DFT results

Calculations on the reaction OH* + FC6H4NH2 → C6H5FN* + H2O on SiOCH, modeled as methylated amorphous SiO2 with 2.8 Si-CH3 and 1.4 OH per nm² (1.45 nm² cell) with r²SCAN+rVV10 (remark: one patch of a glass that a learned potential made; the slab may have a lower form) yield a H-O distance at the transition state (a bond that the reaction forms) of 1.21 Å, a Si-N distance at the transition state (a bond that the reaction forms) of 1.85 Å, a N-H distance at the transition state (a bond that the reaction breaks) of 1.29 Å, a Si-O distance at the transition state (a bond that the reaction breaks) of 1.95 Å and a lower bound on the transition state's imaginary frequency of 1105 cm-1.